Calculated properties

WC predicts that trigonal Ga3NP2 in P3m1 (remark: doubtful: it includes the strain energy of another functional's geometry) has an enthalpy of formation of -0.25 eV per atom.
LDA gives hexagonal B3N2As in P-6m2 an enthalpy of formation of 0.36 eV per atom.
PBEsol gives rhombohedral Na6CTe in R-3m an enthalpy of formation of 0.24 eV per atom.
r²SCAN+D4+SOC predicts that orthorhombic NaThCuS3 in Cmcm (remark: doubtful: it includes the strain energy of another functional's geometry) has an enthalpy of formation of -1.65 eV per atom.
PBE gives orthorhombic TlInZr2O6 in Amm2 an enthalpy of formation of -2.28 eV per atom.
r²SCAN predicts that orthorhombic Co7Ni in Pmm2 has an enthalpy of formation of -0.01 eV per atom.
PBEsol gives tetragonal Sn4C3Ge in P-4m2 an enthalpy of formation of 0.73 eV per atom.
PBEsol gives monoclinic LaScO3 in P2/m an enthalpy of formation of -3.61 eV per atom.
PBEsol predicts that trigonal Ca2NCl in P-3m1 has an enthalpy of formation of -1.59 eV per atom.
LDA gives rhombohedral ordered Cd0.2Zn0.8S in R3m (remark: doubtful: it includes the strain energy of another functional's geometry) an enthalpy of formation of -0.86 eV per atom.
r²SCAN+D3(BJ) gives hexagonal GaAl2B3N6 in P-6m2 (remark: doubtful) an enthalpy of formation of -0.35 eV per atom.
TPSS gives orthorhombic CoNiGeSi in Pmn21 (remark: doubtful: it includes the strain energy of another functional's geometry) an enthalpy of formation of -0.41 eV per atom.
MACE-MPA-0 (machine-learned potential) predicts that MnFeCo6 in P4/mmm has an enthalpy of formation of 0.02 eV per atom.
PET-MAD-S 1.6 (machine-learned potential) predicts that hexagonal SbVAs2F2 in P-6m2 (remark: doubtful: it includes the strain energy of another functional's geometry) has an enthalpy of formation of -0.73 eV per atom.
BLYP gives cubic Co3NiSi8 in Pm-3m (remark: doubtful: it includes the strain energy of another functional's geometry) an enthalpy of formation of -0.19 eV per atom.
PBEsol predicts that hexagonal KZnInH6 in P-6m2 has an enthalpy of formation of 0.20 eV per atom.
MACE-MPA-0 (machine-learned potential) predicts that rhombohedral Pb2ZrRuO6 in R3m has an enthalpy of formation of -1.85 eV per atom.
PBEsol gives Pd2Au3Cu2Si3 in P2/m an enthalpy of formation of -0.17 eV per atom.
PBE+U gives tetragonal EuRe4B4 in P42/n an enthalpy of formation of -0.24 eV per atom.
PBE+D3 predicts that cubic Mg2AuGe in F-43m (remark: doubtful: it includes the strain energy of another functional's geometry) has an enthalpy of formation of -0.23 eV per atom.
PET-OMat-S (machine-learned potential) gives monoclinic Pt2PdIrSi4 in Pm an enthalpy of formation of -0.67 eV per atom.
PET-MAD-S 1.6 (machine-learned potential) predicts that monoclinic YScBN3 in C2/m has an enthalpy of formation of -1.45 eV per atom.
MACE-MPA-0 (machine-learned potential) gives monoclinic GeC3O8 in C2 an enthalpy of formation of -1.16 eV per atom.
PBE predicts that trigonal HfMo3N4 in P-3m1 (remark: doubtful: it includes the strain energy of another functional's geometry) has an enthalpy of formation of -0.62 eV per atom.
MACE-MPA-0+D3(BJ) (machine-learned potential) gives monoclinic ordered Bi2S1.5Te1.5 in P2/m an enthalpy of formation of -0.32 eV per atom.
TPSS predicts that tetragonal In4GaSbAs4 in I-4m2 (remark: doubtful: it includes the strain energy of another functional's geometry) has an enthalpy of formation of -0.17 eV per atom.
PBE+D3(BJ)-ATM gives hexagonal In2GaAlSe6 in P-6m2 an enthalpy of formation of -0.46 eV per atom.
PET-MAD-S 1.6 (machine-learned potential) predicts that hexagonal K2InAs in P63/mmc has an enthalpy of formation of -0.30 eV per atom.
MACE-MPA-0 (machine-learned potential) gives monoclinic HfNiSi4 in P2/c an enthalpy of formation of -0.25 eV per atom.
PBE+D3(BJ) predicts that orthorhombic TiW2MoS8 in Pmm2 has an enthalpy of formation of -1.01 eV per atom.
SCAN predicts that InGa3Al2Sb6 in P3m1 (remark: doubtful: it includes the strain energy of another functional's geometry) has an enthalpy of formation of -0.18 eV per atom.
SevenNet-l3i5 (machine-learned potential) predicts that trigonal TiO2 in P3121 has an enthalpy of formation of -3.01 eV per atom. Measurements on TiO2 (phase not stated) find a formation enthalpy of -944.7 kJ/mol (298 K).